Computed values

* ZrO2 (Pca21), -1% biaxial strain in the (010) plane: r²SCAN longest center-to-vertex distance in the O coordination polyhedron 2.254 angstrom, perpendicular strain ε_⊥ along the (010) normal 0.691 %